First-principles data

| formula | space group | system | method | remark | result |
|---|---|---|---|---|---|
| PdHfO3 | R-3 | (11-20) surface, 5.5 Å film | PET-OMat-S (machine-learned potential) | doubtful: the cells may differ in a second way, such as a distortion that only some of them made, so their differences needn't come from the stated change | surface energy 0.43 J m-2 |
| (001)-oriented rock-salt InTe surface | - | slab thickness = 12.6 Å | r2SCAN+SOC | - | electronic density of states near the Fermi level (within about 0.2 eV) 0.399 states/eV per atom |